Compound & Symmetry & System & Theory & Remark & Surface energy per unit area [J/m2] \\
\hline
CdMg₃ & Pm3̄m, no. 221 & (111) surface plane, 12.5 Å thin film & DFT (LDA) & - & 0.6 \\
CoRh & C2/m, no. 12 & (100) surface plane, 8.3 Å thin film & MACE-MPA-0 (machine-learned potential) & - & 2.0 \\
AuCoCuIn & F4̄3m, no. 216 & (110) surface plane, 4.3 Å thin film & AM05 & - & 1.4 \\
B2AsSb & R3m & (11-20) surface, 5.3 Å film & DFT (LDA) & doubtful: it includes the strain energy of another functional's geometry & 1.5 \\
HILi₂O & Pnma, no. 62 & (001) surface plane, 9.7 Å thin film & DFT-PBEsol & - & 0.2 \\
BrCl₂Na₃ & P6̄m2, no. 187 & (112̄0) surface plane, 6.0 Å thin film & PBE+D3(BJ) & doubtful: it includes the strain energy of another functional's geometry & 0.4 \\
GeMoSi & I4mm, no. 107 & (110) surface plane, 9.1 Å thin film & MACE-MPA-0 (machine-learned potential) & - & 1.6 \\
cubic aluminum nitride & F4̄3m, no. 216 & (110) surface plane, 9.2 Å thin film & PET-OMat-S (machine-learned potential) & - & 2.3 \\
AuMg₃ & P6₃/mmc, no. 194 & (0001) surface plane, 8.5 Å thin film & AM05 & doubtful: it includes the strain energy of another functional's geometry & 0.9 \\
AsGaInSb & P3m1, no. 156 & (112̄0) surface plane, 4.3 Å thin film & DFT-PBE & doubtful: it includes the strain energy of another functional's geometry & 0.4 \\
ZrTiO4 & I-4m2 & (100) surface, 7.8 Å film & r2SCAN+D3(BJ) & - & 0.9 \\
zinc tin nitride & P6̄m2, no. 187 & (112̄0) surface plane, 5.4 Å thin film & DFT (LDA) & - & 1.3 \\